Computed values

crystal & system & method & remark & mixing enthalpy ΔH$_{mix}$ with respect to PdTa$_2$S$_2$Se$_4$ and PtTa$_2$S$_2$Se$_4$ in the same 2D structure [meV atom⁻¹] \\
\hline
PdPtTa$_4$S$_4$Se$_8$ & 2D form & r²SCAN+rVV10 & doubtful: it includes the strain energy of another functional's geometry & -0.668 \\